{"formula": "vacuum-separated HfO2 (010) slab containing 6 cation planes and constructed from the non-centrosymmetric orthorhombic structure (space group Pca2_1)", "case": "P ∥ c, 1 HF(ads) per face, 26 Å² cell", "xc": "r2SCAN+rVV10", "remark": "not checked against measurements", "mean cation Bader charge in cation layer 1 (counted from the surface, mean of both faces) [e]": 2.64, "mean cation Bader charge in cation layer 2 (counted from the surface, mean of both faces) [e]": 2.65, "mean cation Bader charge in cation layer 3 (counted from the surface, mean of both faces) [e]": 2.66}
{"formula": "vacuum-separated ZrO2 (100) slab containing 6 cation planes and constructed from the non-centrosymmetric orthorhombic structure (space group Pca2_1)", "case": "P ∥ c, 2 H2O(ads) per face, 26 Å² cell", "xc": "r2SCAN+rVV10", "remark": "not checked against measurements", "mean cation Bader charge in cation layer 1 (counted from the surface, mean of both faces) [e]": 2.67, "mean cation Bader charge in cation layer 2 (counted from the surface, mean of both faces) [e]": 2.68, "mean cation Bader charge in cation layer 3 (counted from the surface, mean of both faces) [e]": 2.68}
{"formula": "unsupported (110) thin film of I41/amd anatase TiO2 with a thickness of 6 metal-atom layers", "case": "clean slab", "xc": "r2SCAN+rVV10", "remark": "not checked against measurements", "mean cation Bader charge in cation layer 1 (counted from the surface, mean of both faces) [e]": 2.21, "mean cation Bader charge in cation layer 2 (counted from the surface, mean of both faces) [e]": 2.28, "mean cation Bader charge in cation layer 3 (counted from the surface, mean of both faces) [e]": 2.34}
{"formula": "isolated slab with 6 metal-atom layers built from bulk P21/c Hf0.5Zr0.5O2 in the (100) orientation", "case": "Hf and Zr ordered on alternate planes, 2 peroxide-forming O added to each side of the 27 Å² slab cell", "xc": "r2SCAN+rVV10", "remark": "not checked against measurements", "mean cation Bader charge in cation layer 1 (counted from the surface, mean of both faces) [e]": 2.59, "mean cation Bader charge in cation layer 2 (counted from the surface, mean of both faces) [e]": 2.66, "mean cation Bader charge in cation layer 3 (counted from the surface, mean of both faces) [e]": 2.66}
{"formula": "unsupported slab model of β-Ga2O3(100) built from 6 cation layers of the C2/m crystal", "case": "bare surfaces, 2 × 1 lateral supercell, indices for lattice parameters 12.2, 3.0 and 5.8 Å", "xc": "r2SCAN+rVV10", "remark": "not checked against measurements", "mean cation Bader charge in cation layer 1 (counted from the surface, mean of both faces) [e]": 1.92, "mean cation Bader charge in cation layer 2 (counted from the surface, mean of both faces) [e]": 1.96, "mean cation Bader charge in cation layer 3 (counted from the surface, mean of both faces) [e]": 1.96}
{"formula": "a free-standing (010) film of 5 cation layers cut from θ (C2/m) Al2O3", "case": "indexed on a 11.8 × 2.9 × 5.6 Å cell, bare", "xc": "r2SCAN+rVV10", "remark": "not checked against measurements; it may have no barrier to the lower form; only metastable", "mean cation Bader charge in cation layer 1 (counted from the face with the higher vacuum level) [e]": 2.48, "mean cation Bader charge in cation layer 2 (counted from the face with the higher vacuum level) [e]": 2.49, "mean cation Bader charge in cation layer 3 (counted from the face with the higher vacuum level) [e]": 2.50, "mean cation Bader charge in cation layer 4 (counted from the face with the higher vacuum level) [e]": 2.50, "mean cation Bader charge in cation layer 5 (counted from the face with the higher vacuum level) [e]": 2.46}